DFT results

When Hf2Mg2Sc3 (Cmmm) is calculated with r2SCAN, the R(450 nm) is 55 %, the R(550 nm) is 55 %, the R(633 nm) is 57 % and the R(650 nm) is 57 %.
We ran r2SCAN on CuZrY (P4/nmm) and found that its R(450 nm) is 48 %, its R(550 nm) is 52 %, its R(633 nm) is 58 % and its R(650 nm) is 57 %.
When Zn2AgPdSc4 (R-3m) is calculated with r2SCAN, the R(450 nm) is 37 %, the R(550 nm) is 36 %, the R(633 nm) is 44 % and the R(650 nm) is 46 %.
When La6Sb2As3Se (C2/m) is calculated with r2SCAN+rVV10, the R(450 nm) is 35 %, the R(550 nm) is 32 %, the R(633 nm) is 32 % and the R(650 nm) is 33 %.
We ran r2SCAN on Ga4PtSc (Cmcm) and found that its R(450 nm) is 61 %, its R(550 nm) is 60 %, its R(633 nm) is 61 % and its R(650 nm) is 60 %.
We ran r2SCAN+rVV10 on BiNi2Te3 (R-3m) and found that its R(450 nm) is 53 %, its R(550 nm) is 56 %, its R(633 nm) is 57 % and its R(650 nm) is 58 %.
We ran r2SCAN on ordered MgHf0.5Zr0.5 (P4mm) and found that its R(450 nm) is 62 %, its R(550 nm) is 63 %, its R(633 nm) is 63 % and its R(650 nm) is 63 %.
We ran r2SCAN on HfCu2Zn3 (P6/mmm) and found that its R(450 nm) is 44 %, its R(550 nm) is 55 %, its R(633 nm) is 60 % and its R(650 nm) is 61 %.